First-principles data

Calculations on MgCr4S8 (R3m) (+4.5% uniaxial strain along [11-20]) with GGA-PBE yield a magnetic moment of 0.8 μ_B/atom.
With rev-vdW-DF2, we obtain for NbMoPt6 (P-6m2) an average volume per atom of 16 Å^3/atom.
Calculations on HfZrO4 (P-4m2) (+2.4% biaxial strain in the (001) plane) with GW (G0W0@LDA) yield a calculated bandgap energy of 5.6 eV.
With DFT-LDA, we obtain for ZrTiO4 (P2_1/m) (at 3 GPa) (remark: doubtful: the cell's symmetry or starting geometry may have kept it from a lower structure) a directional harmonic mean hole mass ⟨1/m_h*⟩⁻¹ of 2.432 m0.